SiTeS (space group C2/m)
functional: r2SCAN+rVV10
net magnetic moment μ: 0.00 Bohr magnetons per atom